Q: What does rVV10 give for the (100) surface of TaPd (P4/nmm) (9.8 Å film)?
A: The vacuum work function is 4.37 eV.

Task: estimate the HSE06 result for hexagonal O₃W (P6₃/mcm, #193) (remark: doubtful: it includes the strain energy of another functional's geometry).
Answer: heat of formation -2.11 eV atom⁻¹
When O3W (P21/c) is measured, the formation enthalpy is -201.45 kcal/mol (298 K, yellow form).

Task: estimate the PBEsol+DMFT result for the (001) surface of Mn3Si (Pmmn) (8.5 Å film).
Answer: largest long-lived d-shell local moment in the paramagnetic state 2.580 μ_B and largest instantaneous d-shell moment m_inst 3.006 μ_B

Q: What does LDA give for S at the Cl position (SCl) (next to 1 Mg and 2 Mn) in a sheet of Cl₆Mg₂Mn (site fraction 1/18) (remark: doubtful)?
A: The IP is 6.06 eV.

Task: estimate the PBEsol result for a neutral Mn-on-P antisite in Ag3MnP2O8 (P-1) (42-atom cell, from the pure elements).
Answer: formation enthalpy 3.29 eV

Q: What does HSE06 give for Ga at the Mg position (GaMg) (site 3 of 3) in monoclinic Ag₆AlMg₅ (C2/m, #12) (site fraction 1/10)?
A: The average DOS within approximately ±0.4 eV of the Fermi level is 0.232 states/eV per atom.

Q: What does PBEsol give for B at the N position (B_{N}) in cubic Ga₂NV₃ (P4₁32, #213) (site fraction 1/4)?
A: The average DOS within approximately ±0.4 eV of the Fermi level is 0.589 states/eV per atom.

Task: estimate the r2SCAN+D3(BJ) result for S at the Cl position (SCl) in a sheet of ClSbSe (site fraction 1/12).
Answer: substitution energy E_sub 1.58 eV